Within PBEsol, CoPd8 (space group #139) is found to have a mean atomic volume of 14.2 Å3/atom.